Calculated properties

DFT (LDA) gives RbICl2 (R-3m, No. 166) a mean electronic relative permittivity of 3.435, a long-wavelength refractive index (mean over directions) of 1.853 and a birefringence (extraordinary less ordinary index) of 0.497.
HSEsol gives KCsS2 (Imm2, No. 44) a calculated smallest direct gap of 2.922 eV.
DFT-PBEsol predicts that LaLuSi2O7 (C2) (on the lattice of YLuSi2O7) has a lowest optical phonon at the zone centre (negative if imaginary) of 49.84 cm⁻¹, a mean electronic relative permittivity of 3.448 and a long-wavelength refractive index (mean over directions) of 1.857.
DFT-PBEsol gives Hg2GeSiAs4 (I-4) (remark: without LO-TO splitting) a highest zone-center phonon of 361 cm-1.